Calculated properties

| compound | symmetry | theory | result |
|---|---|---|---|
| Ba₂PtInO₆ | R3̄m, no. 166 | r2SCAN meta-GGA | formation energy per atom -1.91 eV per atom |
| C₁₀H₂₃NOZn | P1̄, no. 2 | r2SCAN+rVV10 | B/G 2.16; v_l 3.48 km/s; sound velocity v_T (shear mode) 1.86 km/s; average speed of sound 2.08 km/s; Debye temperature (Θ_D) 310 K; minimum lattice thermal conductivity 1.0 W m-1 K-1 |
| CuCoV4O12 | P1 | r2SCAN+U | number of 3d electrons per copper atom in filled states 9.1; occupied Cu 3d band center relative to the valence band maximum -2.09 eV; number of 3d electrons per cobalt atom in filled states 7.1; occupied Co 3d band center relative to the valence band maximum -2.50 eV; number of 3d electrons per vanadium atom in filled states 2.9; occupied V 3d band center relative to the valence band maximum -4.02 eV |
| C₁₄H₂₂O₄ | P2₁, no. 4 | r2SCAN+rVV10 | ΔE(VB1–VB2) 0.00 eV |
| Cr(NH₃)F₃ | Aem2, no. 39 | r2SCAN+U+rVV10 | mean Bader basin volume V_Bader of Cr 7.6 Å3; mean Bader basin volume V_Bader of N 13.9 Å3; mean Bader basin volume V_Bader of H 2.7 Å3; mean Bader basin volume V_Bader of F 14.0 Å3 |
| ScCuB | Cmcm, no. 63 | r2SCAN meta-GGA | small-sphere absorption in water over the 400–700 nm range 13 μm²/μm³; small-sphere absorption in water over the 700–1350 nm range 6.4 μm²/μm³ |
| K₃AmF₈ | I4/mmm, no. 139 | r2SCAN meta-GGA | formation energy per atom -3.14 eV per atom |
| Pd12Cu6Sb | R-3 | r2SCAN meta-GGA | average volume per atom 14.2 Å^3/atom |